r2SCAN gives interstitial fluorine at the coincidence boundary between the (110) face of tetragonal MoSi2 and the Ti-terminated TiN(111) surface (one solute atom per 0.71 nm², with TiN strained 0.9% and 0.6% to fit a 4:9 surface-cell match at 0.1° rotation) (remark: this method missed its lab check; an idealized interface, with no sites tried inside the TiN; the conductor would break within itself first) a Rice-Wang change in the work of separation per solute atom (negative if embrittling) (solute on the TiN fracture surface) of -3.73 eV and a change in the work of separation per area (solute on the TiN fracture surface) of -0.84 J/m².
RPBE predicts that MoSi2 (C11b), (103)[010] symmetric tilt GB, P on Si site (solute concentration at the boundary of 1 atom/0.99 nm²) (remark: not checked against measurements) has a Rice-Wang change in the work of separation per solute atom (negative if embrittling) (solute at its most stable site on either fracture surface) of -0.87 eV.
RPBE gives RuAl (CsCl prototype), Σ3 (112)[1-10] symmetric tilt grain boundary, Zn on Ru site (solute concentration at the boundary of 1 atom/0.87 nm²) (remark: not checked against measurements) a Rice-Wang change in the work of separation per solute atom (negative if embrittling) (solute at its most stable site on either fracture surface) of -1.31 eV.
r2SCAN gives Al at the fcc Cu Σ17(410)[001] symmetric tilt grain boundary (solute concentration at the boundary of 1 atom/0.79 nm²) (remark: only its sign was checked against measurements) a Rice-Wang change in the work of separation per solute atom (negative if embrittling) (solute at its most stable site on either fracture surface) of 0.08 eV and a change in the work of separation per area (solute at its most stable site on either fracture surface) of 0.02 J/m².